ordered Ta<sub>0.5</sub>Nb<sub>0.5</sub>As (space group Pc)
functional: rev-vdW-DF2
E<sub>mix</sub> (ref. TaAs and NbAs, both I41md): -2.114 meV atom⁻¹